DFT results

optB88-vdW//r2SCAN+rVV10 gives the reaction [C4H9S]* + Ru(tmm)(CO)3 → [C4H9S]Ru(tmm)(CO)2* + CO (Ru(tmm)(CO)3 = tricarbonyl(trimethylenemethane)ruthenium) at a full inhibitor layer of butanethiol (bound by BuSH + OH* → C4H9S* + H2O; 5.2 per nm²), less one molecule per cell, on OH-terminated amorphous InGaZnO$_{4}$ (6.9 OH nm⁻²) (1.16 nm² surface unit cell) (remark: not checked against measurements; an unconfirmed saddle; one patch of a glass that a learned potential made; the slab has a lower form) an E$_{TS}$ relative to the separated reactants of 1.48 eV and an activation barrier from the adsorbed state of 2.13 eV.

ωB97M-V//ωB97X-D3(BJ) predicts that gaseous PHBr (name: bromohydridophosphorus) (remark: not checked against measurements) has a vertical ionisation energy (VIE) of 8.96 eV, an ionization energy (adiabatic) of 8.84 eV, a vertical electron affinity of 1.44 eV, an EA_ad of 1.59 eV and an anion vertical electron detachment energy (VEDE) of 1.68 eV.

r2SCAN+rVV10 predicts that a single Ta adatom on TiN(111), with a full layer of NH in the places of the next N (remark: this method missed its lab check on barriers; the adatom is metastable, as it's lower once it enters or rearranges the surface; it may sink or react before it hops; it has partly or wholly broken a bond of the surface; an idealized termination) has a second-lowest directional hopping barrier for surface diffusion of 1.720 eV.

ωB97M-V//r2SCAN+rVV10 with a CCSD(T) cluster correction predicts that the reaction SiH2(g) + CH3* → CH2(SiH3)* (insertion in a surface bond) at a surface C atom at a step's edge on 4H-polytype SiC, (0001) surface with bilayer steps, remaining dangling bonds terminated by H (neighbouring C atom carrying H, lateral cell area 2.62 nm²) (remark: not checked against measurements) has an activation energy from the adsorbed state of 1.24 eV and an energy barrier of the reverse step of 2.90 eV.

rev-vdW-DF2//r2SCAN+rVV10 predicts that XeF$_{2}$ on H-terminated Si$_{0.5}$Ge$_{0.5}$(100)-(2×1), with one H per dimer atom (coverage 0.82 per nm², reacted: split into Xe (unbound), F (on Si) and F (on Ge), 2 Xe-F bonds opened) (remark: not checked against measurements; one random arrangement of the alloy; other products may be lower) has a reactive adsorption energy from the gas (negative if exothermic) of -5.44 eV.

r2SCAN on r2SCAN+rVV10 geometries gives a Hf atom (in Cl3Hf; bonded to 3 Cl, and to O of the surface) of the adsorbed product of the step O-H* + HfCl4 → O-HfCl3* + HCl on β-Si$_{3}$N$_{4}$(0001) surface with 6.0 OH and 6.0 NH groups per nm² (coverage 0.67 × 10¹⁴ cm⁻²) (remark: the surface is metastable, as it has a lower form; the product may have lower forms; less sure, as electrons probably drifted into a level that the hole pulls down) a Bader charge on Hf in the core-hole state, including the charge of the hole of 2.43 e and a screening electrons gained by the adsorbate with the core hole (Bader count, which overstates charge transfer) of 0.29.

optB88-vdW//rev-vdW-DF2 predicts that decomposition of surface-bound CH$_{3}$C(C)C(CH$_{2}$)CH$_{3}$ to CH$_{3}$C(C)C(CH)CH$_{3}$* and H* on Ru/Si-terminated CsCl-type RuSi (110) (remark: not checked against measurements) has an energy change of the surface reaction, each species adsorbed on its own of 0.49 eV.

PBE0-D3(BJ)//ωB97X-D3(BJ) predicts that the gas-phase dissociative ionization e⁻ + PF2Cl → PFCl⁺ + F + 2 e⁻ (remark: not checked against measurements) has a 0 K thermochemical threshold energy of 13.95 eV.